Computed values

| compound | symmetry | system | theory | result |
|---|---|---|---|---|
| ZrSi$_{3}$C$_{4}$ | P3m1, No. 156 | - | GFN1-xTB (tight binding) | elastic constant C$_{44}$ -16.48 GPa |
| ordered Mg$_{0.5}$Zn$_{0.5}$Se | R3m, No. 160 | - | MACE-MPA-0+D3(BJ) (machine-learned potential) | elastic constant C$_{44}$ 16.63 GPa; Voigt-Reuss-Hill Poisson ratio ν$_{VRH}$ 0.338; longitudinal wave velocity of the polycrystalline aggregate 4.462 km s⁻¹; polycrystalline shear wave velocity 2.208 km s⁻¹; Θ$_{D}$ (elastic) 254.3 K |
| Al3P2As | P3m1 | on the lattice of Ga3P2As | GFN1-xTB (tight binding) | elastic constant C$_{44}$ 28.25 GPa |
| intermetallic Hf$_{2}$MnNi | P4/mmm, No. 123 | - | MACE-MPA-0 (machine-learned potential) | elastic constant C$_{44}$ 60.89 GPa; Voigt-Reuss-Hill Poisson ratio ν$_{VRH}$ 0.290; longitudinal wave velocity of the polycrystalline aggregate 4.219 km s⁻¹; polycrystalline shear wave velocity 2.294 km s⁻¹; Θ$_{D}$ (elastic) 303.3 K |
| HfMo$_{2}$C$_{2}$Si | P3m1, No. 156 | - | MACE-MPA-0 (machine-learned potential) | elastic constant C$_{44}$ 85.29 GPa |
| CdHgZnS$_{3}$ (cadmium mercury zinc sulfide) | P3m1, No. 156 | - | PET-MAD-S 1.6 (machine-learned potential) | elastic constant C$_{44}$ 16.16 GPa; Voigt-Reuss-Hill Poisson ratio ν$_{VRH}$ 0.365; longitudinal wave velocity of the polycrystalline aggregate 3.935 km s⁻¹; polycrystalline shear wave velocity 1.813 km s⁻¹; Θ$_{D}$ (elastic) 212.1 K |
| intermetallic FeAu$_{4}$ | R$\bar{3}$m, No. 166 | - | EAM (force field) | elastic constant C$_{44}$ 28.12 GPa; Voigt-Reuss-Hill Poisson ratio ν$_{VRH}$ 0.400; longitudinal wave velocity of the polycrystalline aggregate 3.462 km s⁻¹; polycrystalline shear wave velocity 1.413 km s⁻¹; Θ$_{D}$ (elastic) 189.5 K |
| intermetallic Fe$_{2}$Pt$_{3}$Ni$_{3}$ | P$\bar{4}$m2, No. 115 | - | EAM (force field) | elastic constant C$_{44}$ 85.77 GPa; Voigt-Reuss-Hill Poisson ratio ν$_{VRH}$ 0.375; longitudinal wave velocity of the polycrystalline aggregate 4.226 km s⁻¹; polycrystalline shear wave velocity 1.888 km s⁻¹; Θ$_{D}$ (elastic) 275.6 K |
| InSi$_{2}$VO$_{8}$ | I$\bar{4}$m2, No. 119 | - | PET-MAD-S 1.6 (machine-learned potential) | elastic constant C$_{44}$ 63.81 GPa; Voigt-Reuss-Hill Poisson ratio ν$_{VRH}$ 0.327; longitudinal wave velocity of the polycrystalline aggregate 8.334 km s⁻¹; polycrystalline shear wave velocity 4.226 km s⁻¹; Θ$_{D}$ (elastic) 651.5 K |
| ordered Ta$_{0.5}$Nb$_{0.5}$MoCo$_{6}$ | P$\bar{6}$m2, No. 187 | - | PET-OMat-S (machine-learned potential) | elastic constant C$_{44}$ 102.9 GPa; Voigt-Reuss-Hill Poisson ratio ν$_{VRH}$ 0.284; longitudinal wave velocity of the polycrystalline aggregate 6.055 km s⁻¹; polycrystalline shear wave velocity 3.328 km s⁻¹; Θ$_{D}$ (elastic) 485.9 K |
| intermetallic CoNiCu$_{2}$ | P3m1, No. 156 | - | EAM (force field) | elastic constant C$_{44}$ 45.16 GPa |
| 9R-zinc sulfide | - | - | MACE-MPA-0 (machine-learned potential) | elastic constant C$_{44}$ 26.18 GPa |